Simulation summary

Task: estimate the GGA-PBEsol result for Mn substituting for W in BaW2O6 in C2/m (1 in 8).
Answer: electronic DOS in a window of about ±0.4 eV centered on the Fermi energy 0.178 states/eV per atom, spin polarization P close to the Fermi level 17.54 %, net μ_spin per cell 4.997 μ_B and maximum local spin moment 3.897 μ_B

Q: What does r2SCAN+SOC give for a Cᵢ[0] center in BaSn₂Ge₂ in I4/mmm, No. 139 (25-atom supercell) (remark: doubtful)?
A: The electronic DOS in a window of about ±0.4 eV centered on the Fermi energy is 0.358 states/eV per atom.

Q: What does GGA-PBEsol give for an In_Sn center in SnGeSi₄ in P3̄m1, No. 164 (1 out of 6)?
A: The electronic DOS in a window of about ±0.4 eV centered on the Fermi energy is 0.131 states/eV per atom.

Task: estimate the GGA-PBEsol result for a V_Si[0] center (4-fold site) in EuRhSi₃ in I4mm, No. 107 (25-atom supercell).
Answer: electronic DOS in a window of about ±0.4 eV centered on the Fermi energy 1.474 states/eV per atom, spin polarization P close to the Fermi level 74.73 %, net μ_spin per cell 33.51 μ_B and maximum local spin moment 6.626 μ_B

Task: estimate the HSE result for a N_C center (site 4 of 8) in Nb₃Si₅C₈ in P3m1, No. 156 (N doping level: 4.17%) (remark: doubtful: the cell isn't fully relaxed).
Answer: electronic DOS in a window of about ±0.4 eV centered on the Fermi energy 0.273 states/eV per atom

Q: What does GGA-PBEsol give for a Pt_Cr center in α-chromium (1 out of 32) (remark: doubtful)?
A: The electronic DOS in a window of about ±0.4 eV centered on the Fermi energy is 0.747 states/eV per atom, the spin polarization P close to the Fermi level is 6.07 %, the net μ_spin per cell is 1.605 μ_B and the maximum local spin moment is 0.628 μ_B.

Task: estimate the vdW-DF3-opt2 result for Zr₂RuGa₃ in P6₃/mmc, No. 194.
Answer: electronic DOS in a window of about ±0.4 eV centered on the Fermi energy 0.733 states/eV per atom

Q: What does HSE12s give for Ge substituting for Al in TiCuAl4 in I4/mmm (25% Ge)?
A: The electronic DOS in a window of about ±0.4 eV centered on the Fermi energy is 0.329 states/eV per atom.

Q: What does r²SCAN give for FeRu₂B₃ in R32, No. 155?
A: The electronic DOS in a window of about ±0.4 eV centered on the Fermi energy is 0.344 states/eV per atom and the energy of mixing ΔE_mix (reference states: RuB and FeB, both in space group P6̄m2) is 41.09 meV atom⁻¹.

Task: estimate the r²SCAN result for a neutral Si-on-Ti antisite in TiNi5Si in P4/mmm (28-atom cell).
Answer: electronic DOS in a window of about ±0.4 eV centered on the Fermi energy 0.280 states/eV per atom

Q: What does HISS give for a Cd_Ga center in Mg₆ZnGa in Amm2, No. 38 (1 out of 8)?
A: The electronic DOS in a window of about ±0.4 eV centered on the Fermi energy is 0.311 states/eV per atom.

Q: What does HSE give for Lu substituting for Y (12-fold site) in Y8Te in P-62m (1 in 24)?
A: The electronic DOS in a window of about ±0.4 eV centered on the Fermi energy is 0.837 states/eV per atom.

Task: estimate the MVS result for AuIn₈Bi₂ in C2/m, No. 12.
Answer: electronic DOS in a window of about ±0.4 eV centered on the Fermi energy 0.387 states/eV per atom

Q: What does r²SCAN give for a Zr_Sc center (next to 3 Ge, 10 Sc and 2 Te) in Sc₁₀Ge₃Te₃ in P6̄2m, No. 189 (1 out of 20)?
A: The electronic DOS in a window of about ±0.4 eV centered on the Fermi energy is 0.727 states/eV per atom.

Q: What does r²SCAN give for FeCu₂Al₂In₂ in F222, No. 22?
A: The electronic DOS in a window of about ±0.4 eV centered on the Fermi energy is 0.296 states/eV per atom, the spin polarization P close to the Fermi level is -28.27 % and the maximum local spin moment is 1.970 μ_B.

Task: estimate the LDA result for Mg₃Y₂Cu₂ in Cmmm, No. 65.
Answer: electronic DOS in a window of about ±0.4 eV centered on the Fermi energy 0.659 states/eV per atom

Task: estimate the GGA-PBEsol result for a Pd_Ag center in Ag₄Al in C2/m, No. 12 (1 out of 24).
Answer: electronic DOS in a window of about ±0.4 eV centered on the Fermi energy 0.290 states/eV per atom

Q: What does HSE give for a Ca_In[0] center in CaNi₂In₂ in I4/mmm, No. 139 (25-atom supercell)?
A: The electronic DOS in a window of about ±0.4 eV centered on the Fermi energy is 0.430 states/eV per atom.

Q: What does GGA-PBEsol give for a Mo_Ta center in TaFeGe in P6₃mc, No. 186 (1 out of 12)?
A: The electronic DOS in a window of about ±0.4 eV centered on the Fermi energy is 0.748 states/eV per atom, the spin polarization P close to the Fermi level is -33.28 %, the net μ_spin per cell is 9.474 μ_B and the maximum local spin moment is 0.891 μ_B.

Q: What does HSE give for a V_Rh[0] center (site 1 of 3) in Sr₂Rh₄InAs₃ in P4̄m2, No. 115 (30-atom supercell)?
A: The electronic DOS in a window of about ±0.4 eV centered on the Fermi energy is 0.396 states/eV per atom.

Q: What does HSE give for a W_Hf center in HfFe₄Al in F4̄3m, No. 216 (1 out of 4)?
A: The electronic DOS in a window of about ±0.4 eV centered on the Fermi energy is 0.571 states/eV per atom, the spin polarization P close to the Fermi level is -31.29 %, the net μ_spin per cell is 36.23 μ_B and the maximum local spin moment is 2.786 μ_B.

Task: estimate the EV93 result for an Ag_Al[0] center in AgAl in P3̄, No. 147 (36-atom supercell).
Answer: electronic DOS in a window of about ±0.4 eV centered on the Fermi energy 0.240 states/eV per atom

Q: What does vdW-DF2 give for a Nᵢ[0] center in NbRhCo₄ in F4̄3m, No. 216 (24-atom supercell)?
A: The electronic DOS in a window of about ±0.4 eV centered on the Fermi energy is 1.420 states/eV per atom, the spin polarization P close to the Fermi level is -41.69 %, the net μ_spin per cell is 17.55 μ_B and the maximum local spin moment is 1.226 μ_B.

Task: estimate the r²SCAN result for Nb₂Co₃Cu in R3̄m, No. 166.
Answer: electronic DOS in a window of about ±0.4 eV centered on the Fermi energy 1.326 states/eV per atom

Task: estimate the SOGGA11 result for an Oᵢ[0] center in NiCu₁₅ in P6̄m2, No. 187 (48-atom supercell).
Answer: electronic DOS in a window of about ±0.4 eV centered on the Fermi energy 0.366 states/eV per atom

Task: estimate the GGA-PBEsol result for a Sb_Si center in V₃Mo₃Si₂ in R32, No. 155 (1 out of 8).
Answer: electronic DOS in a window of about ±0.4 eV centered on the Fermi energy 0.497 states/eV per atom

Task: estimate the GGA-PBEsol result for GeSi₁₁C₂ in Cm, No. 8.
Answer: electronic DOS in a window of about ±0.4 eV centered on the Fermi energy 0.080 states/eV per atom

Task: estimate the r2SCAN-L result for Pd₄Si in Fdd2, No. 43.
Answer: electronic DOS in a window of about ±0.4 eV centered on the Fermi energy 0.454 states/eV per atom

Task: estimate the HSE result for a Zn_Pd center (next to 12 Cu) in Pd₃Cu₇ in P1̄, No. 2 (1 out of 9).
Answer: electronic DOS in a window of about ±0.4 eV centered on the Fermi energy 0.220 states/eV per atom

Task: estimate the r2SCAN+rVV10 result for a Ni_Ag[0] center in Ni₄AgAl₅ in P4/mmm, No. 123 (40-atom supercell).
Answer: electronic DOS in a window of about ±0.4 eV centered on the Fermi energy 0.363 states/eV per atom

Task: estimate the HSE result for a Ge_Si center in SrZnSi in P6₃/mmc, No. 194 (1 out of 8).
Answer: electronic DOS in a window of about ±0.4 eV centered on the Fermi energy 0.158 states/eV per atom

Q: What does SCAN+rVV10 give for Ni3CuAl2 in P4/mmm (remark: doubtful: the average over energy may be far from the value at the Fermi level itself, and can even change the other way)?
A: The electronic DOS in a window of about ±0.4 eV centered on the Fermi energy is 0.424 states/eV per atom.